We ran r²SCAN+rVV10 with HSE06 band edges on Zr on La's site in La3CuSnSe7 [P63] and found that its unpaired electron count at charge +1 is 0.00, its unpaired electron count at charge 0 is 1 and its unpaired electron count at charge -1 is 0.00.
We ran HSE06 on a substitutional Ho impurity at the Ca site in paralstonite barium calcium carbonate (remark: 4f levels left out) and found that its charge-state transition level (−/+) referenced to the VBM is 4.17 eV and its charge-state transition level (−/+) under the CBM is 1.93 eV.
We ran r2SCAN on the (010) surface of Mg2GeO4 [Pnma] (ending in half a plane of Mg over O) and found that its surface energy is 1.52 J m⁻².
We ran r²SCAN+U on the (110) facet of cubic iron(III) fluoride [Pm-3m] (terminated by a half-occupied layer of FeF, with 2 F beneath) and found that its Δz of surface Fe (positive away from the slab center) is -1.01 Å and its Δz of surface F (positive away from the slab center) is 0.74 Å.
We ran HSE06 on a substitutional Zr impurity at the Al site complexed with a substitutional C impurity at the N site in AlN (aluminum nitride) and found that its total magnetization for charge state q = +3 is 1 Bohr magnetons, its total magnetization for charge state q = +1 is 1 Bohr magnetons, its total magnetization for charge state q = 0 is 0 Bohr magnetons and its total magnetization for charge state q = -1 is 1 Bohr magnetons.
When a substitutional Cr impurity at the Nb site in R-niobium pentoxide is calculated with HSE06, the charge-state transition level (0/+) referenced to the VBM is 0.65 eV, the charge-state transition level (0/+) under the CBM is 3.16 eV, the charge-state transition level (−/0) referenced to the VBM is 1.95 eV, the charge-state transition level (−/0) under the CBM is 1.86 eV, the charge-state transition level (2−/−) referenced to the VBM is 2.49 eV and the charge-state transition level (2−/−) under the CBM is 1.32 eV.
We ran r²SCAN with HSE06 band edges on a Ti vacancy in tetragonal Sr₂TiO₃F₂ [P4/nmm] and found that its charge-state transition level (+/2+) referenced to the VBM is 0.48 eV, its charge-state transition level (+/2+) under the CBM is 3.48 eV, its charge-state transition level (0/+) referenced to the VBM is 0.66 eV, its charge-state transition level (0/+) under the CBM is 3.30 eV, its charge-state transition level (−/0) referenced to the VBM is 1.32 eV and its charge-state transition level (−/0) under the CBM is 2.63 eV.
When the (10-10) facet of hexagonal Yb₂Pb intermetallic [P6₃/mmc] (terminated by a half-occupied layer of Yb, with YbPb beneath) is calculated with r2SCAN, the Δz of surface Yb (positive away from the slab center) is -0.35 Å.
We ran r2SCAN on the (111) facet of cubic Ni₂TiIn intermetallic [Fm-3m] (terminated by a half-occupied layer of In, with Ni beneath) and found that its vacuum work function is 4.63 eV.
When the (010) facet of triclinic Cs₂Ni(NO₃)₄ [P-1] (terminated by O (out of 3 O), with N, 2 O (out of 3 O) and O beneath) is calculated with r²SCAN+U, the Δz of surface O (positive away from the slab center) is -0.16 Å.
When a substitutional Lu impurity at the Hf site complexed with a substitutional La impurity at the Hf site in monoclinic hafnium oxide [P2₁/c] is calculated with HSE06 (remark: the host may rearrange around La_Hf–Lu_Hf(0)), the total magnetization for charge state q = 0 is 0 Bohr magnetons.
When In on Ge's site in In2Ge2O7 [Fd-3m] is calculated with r²SCAN with HSE06 band edges (remark: further charges may be stable), the charge-state transition level (0/+) referenced to the VBM is 1.09 eV, the charge-state transition level (0/+) under the CBM is 2.00 eV, the charge-state transition level (−/0) referenced to the VBM is 1.16 eV and the charge-state transition level (−/0) under the CBM is 1.93 eV.